Computed values

Task: estimate the hybrid DFT (HSE06) result for the N$_{\mathrm{As}}$-H$_{\mathrm{i}}$ complex in gallium arsenide (GaAs) (minimum-energy configuration at every charge state).
Answer: relaxation volume (charge 0) -11.3 Å³, slope of the formation energy with tensile biaxial strain in the (001) plane (charge 0) 58 meV/%, slope of the formation energy with tensile strain under uniaxial stress along [110] (charge 0, minimum over orientations) -18 meV/% and slope of the formation energy with tensile strain under uniaxial stress along [110] (charge 0, maximum over orientations) 75 meV/%

Task: estimate the PBEsol (partly with r2SCAN force constants) + T-matrix and Boltzmann transport result for Pt on C's site in 3C-SiC [F-43m] (charge +2, no free-carrier scattering) (remark: the same calculation in r2SCAN missed its lab check on dopants that give free carriers; the defect's scattering is probably a little low; rough, as it's largely extrapolated to long waves; from a small supercell, whose images affect the defect strongly).
Answer: lattice thermal conductivity at 300 K (1e21 defects/cm³) 37.4 W/(m K)

Task: estimate the hybrid DFT (HSE06) result for the Fe$_{\mathrm{i}}$ defect in Si (charge 0, spin 1, about Td symmetry, nucleus: Si with 4 Si at 2.36 Å, 5.94 Å from the atom with the most spin, mean of 12 alike) (remark: the isotropic part lacks core polarization).
Answer: principal ²⁹Si hyperfine value (smallest in size) 1.10 MHz, principal ²⁹Si hyperfine value (middle in size) 1.30 MHz and principal ²⁹Si hyperfine value (largest in size) 1.35 MHz

Task: estimate the RPBE//rev-vdW-DF2 result for the reaction TaNF3* → TaNF2* + F* on N-terminated ε-TaN(10-11) (remark: this method puts whole depositions too far uphill).
Answer: reaction energy (each species adsorbed separately) -0.68 eV

Task: estimate the RPBE on r2SCAN+rVV10 geometries result for 1T-SnS$_2$ monolayer, free-standing, with one top-side S point vacancy and one Li atom (remark: not checked against measurements).
Answer: barrier to pass through the sheet from where it lands (from above) 1.11 eV and barrier to pass through the sheet from where it lands (from below) 1.75 eV

Task: estimate the r2SCAN+rVV10 result for the reaction N-H* + TiI4 → N-TiI3* + HI on amorphous Si3N4 with 4.3 NH2 and 4.3 NH per nm² (1.16 nm² cell) (remark: not checked against measurements; its edge-sharing tetrahedra may be unusually reactive; one patch of a glass that a learned potential made; other bonds change too; the adsorbed by-product has given its proton to another atom; the slab has a lower form).
Answer: reaction energy (from the separated reactants to the adsorbed products) -1.56 eV and desorption energy of the gaseous product 1.02 eV

Task: estimate the optB88-vdW//r2SCAN+rVV10 result for the reaction Mo(NMe2)4 → C8H23MoN4* + H* (by C-H scission; Mo(NMe2)4 = tetrakis(dimethylamido)molybdenum) at a full inhibitor layer of acetylacetone (enol) (bound by Hacac → C5H7O2* + ½ H2; 2.7 per nm²), less one molecule per cell, on clean W(110) surface (supercell area of 1.48 nm²) (remark: not checked against measurements; an unconfirmed saddle).
Answer: transition-state energy (relative to the separated reactants) -0.54 eV and shift of the transition-state energy by the inhibitor (inhibited less uninhibited surface, each at its best site) 3.10 eV

Q: What does DFT (r2SCAN) give for B-doped layered hexagonal Al$_{0.67}$Sc$_{0.33}$N (4.17% of cation sites, layers held flat) (fully relaxed Al$_{30}$Sc$_{16}$B$_2$N$_{48}$ supercell, one special quasi-random structure) (remark: not checked against measurements)?
A: The lattice constant a is 3.405 Å and the lattice constant c is 4.351 Å.

Task: estimate the r2SCAN+rVV10 result for In on free-standing graphene with an O_4 divacancy (O substituting rim carbons) (at its adsorption site) (remark: this method missed its lab check).
Answer: distance from the sheet's mid-plane 1.75 Å

Task: estimate the PBEsol ΔSCF on r2SCAN+rVV10 geometries result for a surface Hf atom (bonded to 6 O, and to P of the adsorbate; 3.3 Å below the adsorbate-free surface's top heavy atom) beside intact adsorbed PH3 on amorphous HfO$_2$ with 6.7 OH groups/nm² (surface concentration Γ = 0.84 nm⁻²) (remark: its lab check passed, but had no case like this; one small patch, and a learned potential made the glass; less sure for a transition metal in a compound).
Answer: core-level Hf 4f7/2 binding-energy shift (relative to the substrate's own line) 0.21 eV

Q: What does harmonic transition-state theory on optB88-vdW//rev-vdW-DF2 give for the reaction NiCl2* + SiI3* → NiCl* + SiClI3* on Ni/Si-terminated NiSi(111) (remark: the same calculation in rev-vdW-DF2 missed its lab check on barriers; further bonds break past the saddle)?
A: The log10 of the forward rate constant in s⁻¹ (200 °C, per site at unit coverages) is 2.5, the log10 of the forward rate constant in s⁻¹ (300 °C, per site at unit coverages) is 4.4 and the log10 of the forward rate constant in s⁻¹ (400 °C, per site at unit coverages) is 5.7.

Q: What does r2SCAN on HSE06 geometries give for the Ca$_{\mathrm{In}}$ defect in bixbyite In$_2$O$_3$ (charge +1, spin 1, on the In site with 6 O at a mean 2.18 Å, about Ci symmetry, nucleus: In with 6 O at 2.11 to 2.24 Å, 2.23 Å from the atom with the most spin, mean of 2 alike) (remark: a lower, rearranged state exists; the isotropic part lacks core polarization)?
A: The isotropic ¹¹⁵In hyperfine coupling a is -34.0 MHz and the axial ¹¹⁵In hyperfine coupling b (A∥ = a + 2b) is -1.32 MHz.